According to CCSD(T)//ωB97X-D3(BJ), the gas-phase dissociative electron attachment e⁻ + SiCpF → SiF + Cp⁻ (remark: not checked against measurements) has a thermochemical onset at 0 K of 1.45 eV. At the PBE0-D3(BJ)//ωB97X-D3(BJ) level, F⁻ formation from gaseous POF2 by electron-induced ion-pair dissociation, leaving POF⁺ (remark: not checked against measurements) shows a thermochemical onset at 0 K of 11.88 eV. According to PBE0-D3(BJ)//ωB97X-D3(BJ), the gas-phase dissociative electron attachment e⁻ + CF3CF2CHF2 → n-C3F7 + H⁻ (parent molecule: 1,1,1,2,2,3,3-heptafluoropropane) (remark: not checked against measurements) has a thermochemical onset at 0 K of 3.55 eV. According to B2GP-PLYP-D3(BJ)//ωB97X-D3(BJ), the gas-phase dissociative electron attachment e⁻ + TiCpF2 → TiCpF + F⁻ (remark: not checked against measurements) has a thermochemical onset at 0 K of 2.78 eV. At the ωB97M-V//ωB97X-D3(BJ) level, the gas-phase dissociative electron attachment e⁻ + MoO2Cl(NEt2) → MoOCl(NEt2) + O⁻ (remark: not checked against measurements; a ground state's spin is unsure) shows a thermochemical onset at 0 K of 4.80 eV. According to CCSD(T)//ωB97X-D3(BJ), dissociative electron attachment to gas-phase TaHCl3 yielding Cl⁻ and TaHCl2 (remark: not checked against measurements) has a thermochemical onset at 0 K of 1.01 eV. At the PBE0-D3(BJ)//ωB97X-D3(BJ) level, the gas-phase ion-pair formation e⁻ + SbH2(NEtMe) → SbH2⁻ + NEtMe⁺ (rearranged) + e⁻ (remark: not checked against measurements) shows a thermochemical onset at 0 K of 5.89 eV. At the ωB97M-V//ωB97X-D3(BJ) level, the gas-phase dissociative electron attachment e⁻ + Cu(acac)(OH2) → Cu(OH2) + acac⁻ (acac: acetylacetonato) (remark: not checked against measurements) shows a thermochemical onset at 0 K of 1.17 eV. According to ωB97M-V//ωB97X-D3(BJ), the gas-phase dissociative ionization e⁻ + GeMe(OMe)3 → GeMe(OMe)2 + OCH3⁺ (rearranged) + 2 e⁻ (remark: not checked against measurements) has a thermochemical onset at 0 K of 11.09 eV. According to ωB97M-V//ωB97X-D3(BJ), the gas-phase dissociative electron attachment e⁻ + SiMe(OEt)2 → Si(OEt)2 + CH3⁻ (remark: not checked against measurements) has a thermochemical onset at 0 K of 1.52 eV. At the B2GP-PLYP-D3(BJ)//ωB97X-D3(BJ) level, the gas-phase dissociative ionization e⁻ + Zr(OMe)4(CO) → Zr(OMe)4 + CO⁺ + 2 e⁻ (remark: not checked against measurements) shows a thermochemical onset at 0 K of 14.13 eV. At the PBE0-D3(BJ)//ωB97X-D3(BJ) level, dissociative electron attachment to gas-phase InS producing In⁻ and S (remark: not checked against measurements; an atom's spin-orbit lowering may be too small) shows a thermochemical onset at 0 K of 2.71 eV. At the PBE0-D3(BJ)//ωB97X-D3(BJ) level, dissociative electron attachment to gas-phase GeF2Br yielding Br⁻ and GeF2 (remark: not checked against measurements) shows a thermochemical onset at 0 K of -2.04 eV. At the CCSD(T)//ωB97X-D3(BJ) level, the gas-phase ion-pair formation e⁻ + TiF3(OH) → TiF2(OH)⁺ + F⁻ + e⁻ (remark: not checked against measurements) shows a thermochemical onset at 0 K of 11.08 eV. At the ωB97M-V//ωB97X-D3(BJ) level, dissociative ionization of gas-phase TeO2Br by electron impact to give TeOBr⁺ + O + 2e⁻ (remark: not checked against measurements) shows a thermochemical onset at 0 K of 11.36 eV. According to B2GP-PLYP-D3(BJ)//ωB97X-D3(BJ), Cl⁻ formation from gaseous PCl2(NCO) by electron-induced ion-pair dissociation, leaving PCl(NCO)⁺ (remark: not checked against measurements) has a thermochemical onset at 0 K of 7.87 eV.